formula	symmetry	case	theory	workfunction [eV]
SrNi2Si	P63/mmc	(0001) surface, no spin	r2SCAN+rVV10	2.5
Cu13Si2	P-1, triclinic	(11-2) facet	r2SCAN+rVV10	5.0
Zr8O3N	P2/m, monoclinic	(023) facet	r2SCAN meta-GGA	3.0
KAu3Cd2	Cmcm, orthorhombic	(100) facet	r2SCAN meta-GGA	3.2
Rh5Pt2	I4/mmm, tetragonal	(103) facet	r2SCAN meta-GGA	4.9
Sb3AsTe3	R-3m, rhombohedral	(0001) facet	r2SCAN+rVV10	4.3
Mn3Al4	Immm	(110) surface	r2SCAN meta-GGA	4.5
Ba6Cd2Zn	Fmmm, orthorhombic	(153) facet	r2SCAN meta-GGA	2.4
KCuMnSe3	P2_1/m, monoclinic	(110) facet	r2SCAN meta-GGA	4.5
LiMg3Ga3	Cmcm	(001) surface	r2SCAN meta-GGA	3.5
A15 V3Ir	-	(310) facet	r2SCAN meta-GGA	4.3
Hf2ZnN	Cmcm, orthorhombic	(150) facet	r2SCAN+rVV10	3.6
Ti2Nb2C3	C2/m	(101) surface	r2SCAN meta-GGA	4.2
D019 Mn3Ga	-	(10-10) facet	r2SCAN meta-GGA	4.3
Ni4GaGe3	Pmc21	(120) surface, no spin	r2SCAN meta-GGA	4.7
Sc5Se4S	I4/m, tetragonal	(001) facet	r2SCAN meta-GGA	3.0